K3WS4 in Pnma, no. 62 by r2SCAN -> bulk modulus K 19 GPa